DFT results

We ran DFT-r2SCAN on CuAl2-type iron distannide (remark: not the ground state) and found that its DOS within ~0.4 eV of EF is 0.443 states/eV per atom, its DOS spin polarization near EF is -21.69 % and its largest atomic spin magnetic moment is 2.227 μB. In experiments on it, the ordered moment is 1.64 μB (C16 (CuAl2 type), for Fe, 5 K).

We ran r2SCAN+SOC on a Ti_Nb center in NiMoNb2 [P4/mmm] (1 in 16) and found that its DOS within ~0.4 eV of EF is 0.818 states/eV per atom.

We ran DFT-r2SCAN on an As_Al center (next to 4 Al and 8 Ni) in Al3Ni5 [Cmmm] (1 in 12) and found that its DOS within ~0.4 eV of EF is 0.485 states/eV per atom.

We ran DFT-PBEsol on Co2Ta [Cmcm] and found that its DOS within ~0.4 eV of EF is 1.419 states/eV per atom and its largest atomic spin magnetic moment is 0.000 μB.